crystal	system	method	remark	min. Al-Cl bond distance [Å]	maximum Al–Cl bond length [Å]	shortest adsorbate–surface Al–O distance [Å]	longest adsorbate–surface Al–O bond [Å]	height z (z = 0 at the top heavy atom of the adsorbate-free surface) [Å]
OH-terminated amorphous HfO₂ (6.7 OH nm⁻²)	Al atom (in AlCl2; bonded to 2 Cl, and to 2 O of the surface) of the adsorbed product of the step O-H* + AlCl3 → O-AlCl2* + HCl, adsorption density 0.84 nm⁻²	r2SCAN+rVV10	one small patch, and a learned potential made the glass; the product may have lower forms	2.12	2.18	1.70	1.82	0.1